formula	symmetry	theory	result
PdCdAs	F-43m, #216	r2SCAN+rVV10	share of sunlight that a flat surface absorbs 45 %; plasmonic quality −ε1/ε2 at 800 nm 0.08
YMg₂S₃	C2/m, #12	DFT-r2SCAN	share of sunlight that a flat surface absorbs 70 %; transmittance of daylight through a film 200 nm thick 6 %
jacutingaite-type HgPd₂Se₃	-	r2SCAN+rVV10	share of sunlight that a flat surface absorbs 43 %; plasmonic quality −ε1/ε2 at 633 nm 0.00; reflectance at 633 nm 57 %; transmittance of daylight through a film 10 nm thick 19 %; contrast of the reflectance between polarisations at 633 nm 2 points; mean ε2 of the transitions between bands from 800 to 2500 nm 31.3
CaMg4Pd	Cmcm	DFT-r2SCAN	share of sunlight that a flat surface absorbs 16 %; plasmonic quality −ε1/ε2 at 532 nm 2.12; reflectance at 532 nm 79 %; transmittance of daylight through a film 10 nm thick 43 %; contrast of the reflectance between polarisations at 532 nm 4 points
HfTe₂Se	P2₁/m, #11	r2SCAN+rVV10	share of sunlight that a flat surface absorbs 61 %; plasmonic quality −ε1/ε2 at 1550 nm 0.00; reflectance at 1550 nm 26 %; contrast of the reflectance between polarisations at 1550 nm 20 points
PtBe	P213	DFT-r2SCAN	share of sunlight that a flat surface absorbs 38 %; plasmonic quality −ε1/ε2 at 633 nm 0.32; reflectance at 633 nm 63 %; transmittance of daylight through a film 10 nm thick 21 %; contrast of the reflectance between polarisations at 633 nm 0 points; ratio of the second-greatest to the greatest of the three principal plasma energies 1
SrPd3B2	P6/mmm	DFT-r2SCAN	share of sunlight that a flat surface absorbs 45 %; plasmonic quality −ε1/ε2 at 532 nm 0.51; reflectance at 532 nm 56 %; transmittance of daylight through a film 10 nm thick 28 %; contrast of the reflectance between polarisations at 532 nm 33 points
SrMgZnTe	F-43m, #216	r2SCAN+rVV10	share of sunlight that a flat surface absorbs 42 %; plasmonic quality −ε1/ε2 at 633 nm 0.20; reflectance at 633 nm 39 %; transmittance of daylight through a film 10 nm thick 41 %; contrast of the reflectance between polarisations at 633 nm 0 points
Ca2MgIn3	P4/mmm	DFT-r2SCAN	share of sunlight that a flat surface absorbs 29 %; plasmonic quality −ε1/ε2 at 300 nm 1.10; reflectance at 300 nm 64 %; transmittance of daylight through a film 10 nm thick 39 %
hexagonal ZrP	P63/mmc	DFT-r2SCAN	share of sunlight that a flat surface absorbs 45 %; plasmonic quality −ε1/ε2 at 633 nm 0.14; reflectance at 633 nm 54 %; contrast of the reflectance between polarisations at 633 nm 17 points; ratio of the second-greatest to the greatest of the three principal plasma energies 1
Ca₂InN	Cmcm, #63	r2SCAN+rVV10	share of sunlight that a flat surface absorbs 52 %; plasmonic quality −ε1/ε2 at 633 nm 0.00; reflectance at 633 nm 47 %
Hf4C3F2	P-3m1	r2SCAN+rVV10	share of sunlight that a flat surface absorbs 50 %; plasmonic quality −ε1/ε2 at 633 nm 0.44; reflectance at 633 nm 44 %; transmittance of daylight through a film 10 nm thick 63 %; contrast of the reflectance between polarisations at 633 nm 23 points
BaNiP	P6₃/mmc, #194	r2SCAN+rVV10	share of sunlight that a flat surface absorbs 49 %; plasmonic quality −ε1/ε2 at 633 nm 0.12; reflectance at 633 nm 55 %
Ca₂ThS₃	P-3m1, #164	DFT-r2SCAN	share of sunlight that a flat surface absorbs 60 %; transmittance of daylight through a film 200 nm thick 3 %
TiNb8C8	P-31m	DFT-r2SCAN	share of sunlight that a flat surface absorbs 39 %; plasmonic quality −ε1/ε2 at 633 nm 0.32; reflectance at 633 nm 62 %; transmittance of daylight through a film 10 nm thick 27 %; contrast of the reflectance between polarisations at 633 nm 1 points; ratio of the second-greatest to the greatest of the three principal plasma energies 0.79
RbRh2P2	I4/mmm	DFT-r2SCAN	share of sunlight that a flat surface absorbs 62 %; plasmonic quality −ε1/ε2 at 633 nm 0.00; reflectance at 633 nm 31 %
CaTlP	P4/nmm, #129	r2SCAN+rVV10	share of sunlight that a flat surface absorbs 63 %; plasmonic quality −ε1/ε2 at 633 nm 0.00; reflectance at 633 nm 32 %
Hf₂InB₂	P-6m2, #187	r2SCAN+rVV10	share of sunlight that a flat surface absorbs 49 %; plasmonic quality −ε1/ε2 at 633 nm 0.00; reflectance at 633 nm 46 %; contrast of the reflectance between polarisations at 633 nm 1 points
cubic Laves phase HfZn₂	-	DFT-r2SCAN	share of sunlight that a flat surface absorbs 40 %; plasmonic quality −ε1/ε2 at 555 nm 0.36; reflectance at 555 nm 56 %; transmittance of daylight through a film 10 nm thick 30 %; contrast of the reflectance between polarisations at 555 nm 0 points; ratio of the second-greatest to the greatest of the three principal plasma energies 1
NiAs-type PtSn	P63/mmc	DFT-r2SCAN	share of sunlight that a flat surface absorbs 34 %; plasmonic quality −ε1/ε2 at 633 nm 0.71; reflectance at 633 nm 60 %; transmittance of daylight through a film 10 nm thick 34 %
Pt3Ga	I4/mcm	DFT-r2SCAN	share of sunlight that a flat surface absorbs 40 %; plasmonic quality −ε1/ε2 at 633 nm 0.00; reflectance at 633 nm 59 %; transmittance of daylight through a film 10 nm thick 12 %
Hf₄CNCl₄	P2/m, #10	r2SCAN+rVV10	share of sunlight that a flat surface absorbs 51 %; plasmonic quality −ε1/ε2 at 633 nm 0.30; reflectance at 633 nm 53 %; contrast of the reflectance between polarisations at 633 nm 38 points
Be2Al7C	P-3m1	DFT-r2SCAN	share of sunlight that a flat surface absorbs 15 %; plasmonic quality −ε1/ε2 at 633 nm 0.69; reflectance at 633 nm 74 %; transmittance of daylight through a film 10 nm thick 9 %; contrast of the reflectance between polarisations at 633 nm 2 points
TiWP2	Imm2	DFT-r2SCAN	share of sunlight that a flat surface absorbs 49 %; plasmonic quality −ε1/ε2 at 633 nm 0.00; reflectance at 633 nm 51 %